First-principles data

hybrid DFT (HSE06) gives the (0 1 0) face of Pb3SSe2 (space group P21/m, #11) (film 6.4 angstroms in thickness) a mean nearest-neighbour distance of 2.705 Å, a slab thickness d between the centres of the outermost atoms of 4.213 Å and a shortest nearest-neighbor distance of 2.500 Å.